Simulation summary

calcium hafnium sulfide (CaHf4S8) [R-3m], Zr-for-Hf substitution (Zr_Hf) (site 1 of 2), 1 in 8 by OFR2 → average DOS within approximately ±0.4 eV of the Fermi level 0.330 states/eV per atom
FeNi5 [Cmmm] by MACE-MPA-0 (machine-learned potential) → formation energy -0.06 eV/atom